DFT results

When the (101̄) Ca₆SSe₅ surface (space group C2/m, #12) (outermost layer Ca6SSe5, subsurface Ca6SSe5, from the bulk band edges) is calculated with DFT-HSE06, the IP is 5.21 eV. We ran DFT-r2SCAN on the (010) surface of ferruccite (NaBF4) (space group Cmcm) (ending in 2 F over NaB, from the bulk band edges) and found that its IP is 9.91 eV. When the (0001) F₂O₆P₂Ti surface (space group P3̄, #147) (outermost layer F, subsurface P, from the bulk band edges) is calculated with DFT-HSE06, the IP is 9.70 eV. We ran r2SCAN+rVV10 on the (102) surface of MgZnSe2 (space group I-42d) (ending in MgZnSe2 over MgZnSe2, from the bulk band edges) and found that its IP is 6.21 eV.